At the r2SCAN+rVV10 level, the ligand transfer F* + SiCl2(CH3)2 → Cl* + SiFCl(CH3)2, which hands Cl to a top In atom (originally bonded to 3 O and 3 F) on surface-fluorinated bixbyite In2O3(111) (F coverage: 3.4 atoms/nm²) (1.78 nm² cell) shows a r(Cl-In) at the TS, bond formed of 3.81 angstrom, a r(Si-F) at the TS, bond formed of 2.01 angstrom, a silicon-chlorine distance in the transition-state geometry, for the bond that breaks of 2.25 angstrom, a fluorine-indium distance in the transition-state geometry, for the bond that breaks of 2.35 angstrom and a lower bound on the imaginary-mode wavenumber of the transition state of 116 cm^-1.